Computed values

crystal & space group & system & functional & remark & smallest-magnitude principal value of the ²⁷Al hyperfine tensor [MHz] & aluminum-27 A-tensor principal value ranked second by magnitude [MHz] & principal ²⁷Al hyperfine coupling of largest magnitude [MHz] \\
\hline
α-Al$_2$O$_3$ & No. 167 & Pt-on-Al substitution, charge -1, spin 1, about C3 symmetry, nucleus: Al with 6 O at 1.89 to 1.95 Å, 2.71 Å from the atom with the most spin & HSE06 & the isotropic part lacks core polarization & -1.95 & -3.94 & -3.94 \\
wurtzite AlN & No. 186 & complex formed by a Hf-on-Al substitution and a Sc-on-Al substitution, charge -1, spin 1, about Cs symmetry, nucleus: Al with 4 N at 1.84 to 1.89 Å, 3.24 Å from the atom with the most spin, mean of 2 alike & HSE06 & the isotropic part lacks core polarization & 14.3 & 14.7 & 17.1 \\